Crystal, Symmetry, Case, Functional, Remark, Specific surface energy [J/m^2]
(100)-oriented InCu₅ surface, Cmmm, 5.7 Å slab, PET-OMAD-S (machine-learned potential), -, 1.45
Sc4GaN5, Immm, "(010) surface, 8.9 Å film", HSE06, -, 1.15
(101̄0)-oriented AlGa₂Pd₄Ca surface, R3̄m, 3.7 Å slab, r²SCAN, -, 1.26
(110)-oriented Sc₄Y₅Mg surface, P4/mmm, 4.9 Å slab, r²SCAN, doubtful: it includes the strain energy of another functional's geometry, 1.02
Mg2Pb3S3Se2, R3m, "(11-20) surface, 4.0 Å film", HSE06, -, 0.17
(110)-oriented Mo₂V surface, Cmcm, 12.0 Å slab, r²SCAN, -, 3.49
(001)-oriented AlGa₂InO₆ surface, C2/c, 10.4 Å slab, r²SCAN, -, 1.50
(001)-oriented Ni₂Mo surface, Cmcm, 6.2 Å slab, MS1, doubtful: it includes the strain energy of another functional's geometry, 2.45
(100)-oriented BiMgS₂Br surface, C2/m, 6.3 Å slab, rMS-RPBEl, doubtful: it includes the strain energy of another functional's geometry, 0.27
(100)-oriented AlZn₂Y₂ surface, P4/mbm, 10.4 Å slab, r²SCAN, -, 1.29
(101̄1)-oriented Ag₄Au surface, R3̄m, 9.9 Å slab, EAM (force field), -, 1.06
Y2CuAs2, P63/mmc, "(11-20) surface, 8.1 Å film", LDA, doubtful: it includes the strain energy of another functional's geometry, 1.61
(100)-oriented Cu₂AuSiS₄ surface, I4̄2m, 13.4 Å slab, MACE-MPA-0 (machine-learned potential), -, 0.35
CaSiN2, I-42d, "(110) surface, 5.5 Å film", MS1, doubtful: it includes the strain energy of another functional's geometry, 1.46
Pb5SnTe6, C2/m, "(010) surface, 6.8 Å film", PBEsol, -, 0.49
(100)-oriented NaIO₃ surface, Pnma, 6.4 Å slab, HSE06, -, 0.27
Pd5Ag4, I4/mmm, "(100) surface, 8.4 Å film", EAM (force field), -, 1.46
(110)-oriented ordered Mg₀.₅Zn₀.₅Sc surface, P4/mmm, 4.7 Å slab, HISS, doubtful: it includes the strain energy of another functional's geometry, 1.26
(010)-oriented NbBiO₄ surface, C2/c, 5.6 Å slab, MACE-MPA-0 (machine-learned potential), -, 0.59
V2WSi6, C222, "(001) surface, 6.4 Å film", HISS, doubtful: it includes the strain energy of another functional's geometry, 2.50
CrIr3, Pm-3m, "(311) surface, 5.7 Å film", PBEsol, -, 3.57
RbMgBi, P4/nmm, "(100) surface, 4.9 Å film", LDA, doubtful: it includes the strain energy of another functional's geometry, 0.40
(010)-oriented ZnHgBe₂S₄ surface, Cm, 5.5 Å slab, r²SCAN, -, 0.39
(001)-oriented InCu₃Ag surface, P1̄, 12.1 Å slab, HSE06, doubtful: it includes the strain energy of another functional's geometry, 0.97